Within GGA-PBEsol, MgZnSiGeO6 (R3) (+3% biaxial strain in the (0001) plane, other dimensions held) (remark: doubtful) is found to have a hole mass (harmonic mean over directions) of 3.266 m_e.

trigonal ordered W0.5Mo0.5S1.5Se0.5 (P3m1) (-1% biaxial strain in the (0001) plane) was studied in GFN1-xTB (tight binding), where its hole mass (harmonic mean over directions) equals 0.765 m_e, its energy relative to the unstrained cell equals 2.286 meV/atom and its mean in-plane stress, positive in tension equals -2.115 GPa.